L12 Ir3Ti, pressure: 6 GPa by HSE06 -> density of states within about 0.2 eV of the Fermi level 0.477 states/eV per atom, mean Fermi velocity 5.841 10⁵ m/s
FeRh2S4 (space group P-1) by PBEsol -> volume 14.6 Å³/atom
USbS (space group P4/nmm) by rVV10+SOC -> density of states within about 0.2 eV of the Fermi level 1.273 states/eV per atom, largest spin moment on one atom 2.038 μB, largest orbital moment on one atom, in size 2.288 μB
AgCuMgI4 (space group Ama2) by AK13 -> mean electron mass 0.48 m_e
C8H6Se2 (space group P21/c), at 2 GPa by GLLB-SC (remark: doubtful) -> mean electron mass 2.14 m_e
Fe3Co (space group Immm), +4.5% biaxial strain in the (010) plane by BEEF-vdW -> density of states within about 0.2 eV of the Fermi level 0.511 states/eV per atom, mean Fermi velocity 4.352 10⁵ m/s, spin polarisation near the Fermi level -35.61 %, largest spin moment on one atom 2.740 μB
Dy2RePt3Si4 (space group P-4m2) by HSE12 -> density of states within about 0.2 eV of the Fermi level 0.241 states/eV per atom, spin polarisation near the Fermi level -1.55 %, largest spin moment on one atom 5.058 μB
Zr5O8 (space group R-3m) by PBEsol -> energy of formation -3.07 eV/atom